Simulation summary

| formula | space group | theory | remark | energy of mixing from ReCoSi and CuCoSi in the P-62m structure [meV/atom] |
|---|---|---|---|---|
| CuRe2Co3Si3 | Amm2, No. 38 | LAK | doubtful: it includes the strain energy of another functional's geometry | 86.22 |